Simulation summary

At the DFT-r2SCAN level, the (10-12) surface of trigonal Zr$_{3}$CN$_{2}$ (space group P-3m1) (top layer Zr$_{3}$CN$_{2}$, then Zr$_{3}$CN$_{2}$) shows a work function of 2.48 eV.

According to DFT-r2SCAN, the (001) surface of orthorhombic GdGaO$_{3}$ (space group Pnma) (top layer O, then 2 O and Gd, from the bulk band edges) has an electron affinity of 1.60 eV.

According to r2SCAN with HSE06 band edges, aluminum on the carbon site (Al$_{C}$) in trigonal SiC (space group P3m1) (crystallographic site 1c: x/a = 2/3, y/b = 1/3, z/c = 0.95) (remark: further charges may be stable) has a transition level above valence band (0/-1) of 2.00 eV and a transition level below conduction band (0/-1) of 0.64 eV. In the lab, SiC (6H, P63mc) shows a defect level above the valence band of 239 meV (for Al, shallow acceptor). In the lab, SiC (phase not stated) shows a defect level above the valence band of 0.275 eV (for Al, acceptor).

At the r2SCAN+U level, the (01-12) surface of rhombohedral FeIn(BO$_{3}$)$_{2}$ (space group R-3) (top layer a half-occupied layer of B$_{2}$O$_{2}$, then 2 O) shows a moment within spheres of topmost atoms (Fe) of 3.90 μB.

According to r2SCAN+U, the (10-12) surface of trigonal SrZnNiF$_{6}$ (space group P-31c) (top layer 2 F, then 2 F and ZnNi) has a surface energy of 0.56 J/m2.

According to DFT-r2SCAN, the (001) surface of monoclinic Ca$_{2}$Al$_{2}$SiO$_{7}$ (space group P2$_{1}$) (top layer O, then CaSiO) has an outer atoms move out from slab middle (O) of -0.57 Å.

At the r2SCAN with HSE06 band edges level, sulfur on the oxygen site (S$_{O}$) in kappa-Al$_{2}$O$_{3}$ (Wyckoff site 4a, (x, y, z) = (0.02, 0.82, 0.13), atomic chemical potentials minimizing the defect formation energy) (remark: further charges may be stable) shows a formation energy with Fermi level at valence band top (charge +4) of -2.49 eV, a formation energy with Fermi level at valence band top (charge +3) of -1.04 eV, a formation energy with Fermi level at valence band top (charge +2) of -0.50 eV, a formation energy with Fermi level at valence band top (charge +1) of 0.87 eV and a formation energy with Fermi level at valence band top (charge 0) of 2.72 eV.

At the r2SCAN with HSE06 band edges level, a substitutional aluminum impurity at the hafnium site in BaHfO9Si3 (space group P-6c2) (remark: further charges may be stable) shows a transition level above valence band (0/-1) of 1.83 eV and a transition level below conduction band (0/-1) of 4.65 eV.

At the DFT-HSE06 level, the (100) surface of SbOCl (space group P21/c) (ending in Cl over Sb and Cl, from the bulk band edges) shows an ionization energy of 7.54 eV.

At the DFT-r2SCAN level, the (100) surface of tetragonal FeCoSn$_{4}$ (space group I422) (top layer 2 Sn, then FeCo) shows a tensile surface stress averaged over directions of 1.6 N/m.

According to r2SCAN+rVV10 with HSE06 band edges, interstitial Fe in zinc-blende GaSb (space group F-43m) (in the growth that favours it most) (remark: further charges may be stable) has a formation energy with Fermi level at valence band top (charge +3) of 2.75 eV, a formation energy with Fermi level at valence band top (charge +2) of 2.14 eV, a formation energy with Fermi level at valence band top (charge +1) of 1.90 eV, a formation energy with Fermi level at valence band top (charge 0) of 2.54 eV, a formation energy with Fermi level at valence band top (charge -1) of 4.08 eV and a formation energy with Fermi level at valence band top (charge -2) of 5.26 eV.

According to r2SCAN with HSE06 band edges, lithium at an interstitial site (Li$_{i}$) in tetragonal Rb$_{3}$PdH$_{5}$ (space group P4/mbm) (remark: further charges may be stable) has a unpaired electrons (charge +1) of 0.00 and a unpaired electrons (charge 0) of 1.